Computed values

When a vacancy of S next to a vacancy of S in zinc-blende ZnS [F-43m] (charge 0) is calculated with r2SCAN (remark: such values missed their lab check, which had only other elements), the ΔEB(Zn 2p) w.r.t. perfect bulk (initial-state approx., 1 atom, 3.5 Å from defect center) is 0.59 eV, the ΔEB(S 2p) w.r.t. perfect bulk (initial-state approx., 1 atom, 3.6 Å from defect center) is 0.05 eV, the ΔEB(S 2p) w.r.t. perfect bulk (initial-state approx., 1 atom, 3.7 Å from defect center) is 0.16 eV, the ΔEB(Zn 2p) w.r.t. perfect bulk (initial-state approx., 1 atom, 3.7 Å from defect center) is 0.10 eV, the average change in zinc 2p binding energy from its perfect-crystal value for 2 atoms 4.2 Å from the defect center (initial-state approximation) is -0.01 eV and the initial-state S 2p BE shift vs. pristine bulk (one atom at 4.3 Å from the defect center, lower-valued of 2 distinct environments there) is -0.07 eV.